Simulation summary

When Al2PtLi (Fm-3m) is calculated with r²SCAN, the ΔHf is -0.89 eV per atom.
When LuRh3B2 (P6/mmm) is calculated with r²SCAN, the ΔHf is -0.76 eV per atom.
When Al4FeMn (P4/mmm) (spin polarization neglected) is calculated with r²SCAN, the ΔHf is -0.15 eV per atom.
When GdBiO3 (Pnma) is calculated with r²SCAN, the ΔHf is -2.47 eV per atom.
We ran r²SCAN on Cu4SnP10 (R3m) and found that its ΔHf is -0.18 eV per atom.
When Y2VO5 (C2/c) is calculated with r2SCAN+U, the ΔHf is -3.40 eV per atom.
When Cr3SeI4Cl3 (P3m1) is calculated with r2SCAN+rVV10, the ΔHf is -0.98 eV per atom.
When CuAg2SbS4 (I-4) is calculated with r²SCAN, the ΔHf is -0.22 eV per atom.
When In2Mn2O7 (Fd-3m) is calculated with r²SCAN, the ΔHf is -1.95 eV per atom.
When ε-Cu3Sn (Pmmn) is calculated with r²SCAN, the ΔHf is 0.03 eV per atom. Measurements on it find a formation enthalpy of -32.8 kJ/mol, or -0.085 eV/atom (orthorhombic Cu3Ti type).
When Li2CuW2O8 (P-1) is calculated with r2SCAN+U, the ΔHf is -2.09 eV per atom.
We ran r²SCAN on FeLiK2O3 (Cmme) and found that its ΔHf is -1.73 eV per atom.
When Ag8Ir (I4/mmm) is calculated with r²SCAN, the ΔHf is 0.17 eV per atom.
We ran r²SCAN on Bi2LaLi (P4/nmm) and found that its ΔHf is -0.90 eV per atom.
We ran r2SCAN+rVV10 on SrKBr3 (R-3) and found that its ΔHf is -2.22 eV per atom.
We ran r²SCAN on Cr2Nb2C3 (C2/m) and found that its ΔHf is -0.38 eV per atom.